Computed values

r2SCAN+rVV10 run on cubic Lu₂O₃(110)/cubic PbSe(110) stack finished: ideal work of separation (W_sep) = 0.767 J m-2, shortest interatomic distance across the interface = 2.28 Å, dipole-induced potential shift at the interface = -1.04 eV